Q: What does r2SCAN-L give for orthorhombic Rb₂Cu₂HfS₄ (rubidium copper hafnium sulfide) (No. 21) (+3% [001] uniaxial strain, lateral dimensions fixed)?
A: The energy difference ΔE with respect to the unstrained lattice is 4.529 meV/atom and the uniaxial tensile stress (negative in compression) is 2.096 GPa.

Task: estimate the MACE-MPA-0 (machine-learned potential) result for orthorhombic intermetallic MgRuGa (No. 47) (biaxial ε_∥ = +1.6%, (100) plane).
Answer: energy difference ΔE with respect to the unstrained lattice 3.489 meV/atom and average in-plane normal stress (+ tensile, − compressive) 1.870 GPa

Q: What does SevenNet-0 (machine-learned potential) give for NbNi2 (Cmcm) (+1.6% biaxial strain in the (001) plane, other dimensions held)?
A: The energy difference ΔE with respect to the unstrained lattice is 9.686 meV/atom and the average in-plane normal stress (+ tensile, − compressive) is 7.107 GPa.

Task: estimate the r2SCAN result for rhombohedral Mg₂Pb₃S₅ (magnesium lead sulfide) (No. 166) (+2% [11̄00] uniaxial strain, lateral dimensions fixed).
Answer: energy difference ΔE with respect to the unstrained lattice 2.694 meV/atom and uniaxial tensile stress (negative in compression) 1.832 GPa